First-principles data

the gas-phase reaction GaH2(OMe) → GaH3 + HCHO was studied in transition-state theory on CCSD(T)//PBE0-D3(BJ) (remark: not checked against measurements; the saddle lies below the separated products), where its log10[k∞(200 °C)/s⁻¹] equals -3.4, its log10[k∞(300 °C)/s⁻¹] equals -0.5 and its log10[k∞(400 °C)/s⁻¹] equals 1.6.
Within transition-state theory on r²SCAN-D4//PBE0-D3(BJ), the gas-phase reaction ZrEtCl3 → ZrHCl3 + C2H4 (remark: not checked against measurements; the saddle lies below the separated products) is found to have a log10[k∞(200 °C)/s⁻¹] of -1.2, a log10[k∞(300 °C)/s⁻¹] of 1.3 and a log10[k∞(400 °C)/s⁻¹] of 3.0.
Within transition-state theory on ωB97M-V//PBE0-D3(BJ), the gas-phase reaction TaF4(NHMe) → TaHF4 + HN=CH2 (remark: not checked against measurements; the saddle lies below the separated products) is found to have a log10[k∞(200 °C)/s⁻¹] of -9.0, a log10[k∞(300 °C)/s⁻¹] of -5.1 and a log10[k∞(400 °C)/s⁻¹] of -2.4.
Within transition-state theory on r²SCAN-D4//PBE0-D3(BJ), the gas-phase reaction GaMe2(NEt2) → GaMe2(NHEt) + C2H4 (remark: not checked against measurements) is found to have a log10[k∞(200 °C)/s⁻¹] of -16.6, a log10[k∞(300 °C)/s⁻¹] of -11.3 and a log10[k∞(400 °C)/s⁻¹] of -7.5.
the gas-phase reaction Al(OtBu)3 → Al(OH)(OtBu)2 + Me2C=CH2 was studied in transition-state theory on r²SCAN-D4//PBE0-D3(BJ) (remark: not checked against measurements), where its log10[k∞(200 °C)/s⁻¹] equals -11.1, its log10[k∞(300 °C)/s⁻¹] equals -6.6 and its log10[k∞(400 °C)/s⁻¹] equals -3.5.
Within transition-state theory on ωB97M(2)//PBE0-D3(BJ), the gas-phase reaction AsH2(NEt2) → AsH3 + EtN=CHMe (remark: not checked against measurements) is found to have a log10[k∞(200 °C)/s⁻¹] of -23.6, a log10[k∞(300 °C)/s⁻¹] of -17.2 and a log10[k∞(400 °C)/s⁻¹] of -12.7.
Within transition-state theory on CCSD(T)//PBE0-D3(BJ), the gas-phase reaction Ti(vinyl)(NMe2)3 → TiH(NMe2)3 + C2H2 (remark: not checked against measurements) is found to have a log10[k∞(200 °C)/s⁻¹] of -9.4, a log10[k∞(300 °C)/s⁻¹] of -5.4 and a log10[k∞(400 °C)/s⁻¹] of -2.6.
Within transition-state theory on r²SCAN-D4//PBE0-D3(BJ), the gas-phase reaction PH2(tBu) → PH3 + Me2C=CH2 (remark: not checked against measurements) is found to have a log10[k∞(200 °C)/s⁻¹] of -13.1, a log10[k∞(300 °C)/s⁻¹] of -8.3 and a log10[k∞(400 °C)/s⁻¹] of -5.0.
Within transition-state theory on PBE0-D3(BJ), the gas-phase reaction SiH3(NSi2H6) → SiH(NSi2H6) + H2 (NSi2H6: disilylamido) (remark: not checked against measurements) is found to have a log10[k∞(200 °C)/s⁻¹] of -13.3, a log10[k∞(300 °C)/s⁻¹] of -8.5 and a log10[k∞(400 °C)/s⁻¹] of -5.1.
Within transition-state theory on ωB97M-V//PBE0-D3(BJ), the gas-phase reaction In(NiPr2)3 → In(NHiPr)(NiPr2)2 + propene (remark: not checked against measurements) is found to have a log10[k∞(200 °C)/s⁻¹] of -14.3, a log10[k∞(300 °C)/s⁻¹] of -9.4 and a log10[k∞(400 °C)/s⁻¹] of -6.0.
the gas-phase reaction Si(NHiPr)(NMe2)3 → Si(NH2)(NMe2)3 + propene was studied in transition-state theory on r²SCAN-D4//PBE0-D3(BJ) (remark: not checked against measurements), where its log10[k∞(200 °C)/s⁻¹] equals -18.4, its log10[k∞(300 °C)/s⁻¹] equals -12.8 and its log10[k∞(400 °C)/s⁻¹] equals -8.9.
Within transition-state theory on PBE0-D3(BJ), the gas-phase reaction AlCl2(NEtMe) → AlHCl2 + MeN=CHMe (remark: not checked against measurements; the saddle lies below the separated products) is found to have a log10[k∞(200 °C)/s⁻¹] of -2.4, a log10[k∞(300 °C)/s⁻¹] of 0.3 and a log10[k∞(400 °C)/s⁻¹] of 2.2.